r2SCAN predicts that Rh4Ni5 (I4/mmm, No. 139) has a lattice parameter a of 7.797 Å, a length of lattice vector c of 3.627 Å, a calculated density of 10.62 g/cc and a ⟨dNN⟩ of 2.554 Å. r²SCAN+rVV10 predicts that Pt2Ti2MoWS12 (C2) has a DOS within ~0.4 eV of EF of 0.371 states/eV per atom, a spin polarization around the Fermi energy of -10.25 % and a maximum local spin moment of 1.579 Bohr magnetons. HSE06 predicts that Zr4CoNi (I422) has a calculated E_gap of 0.00 eV. HSE06 predicts that Cu5Zn4Pb (P4/mmm, No. 123) has a calculated E_gap of 0.00 eV.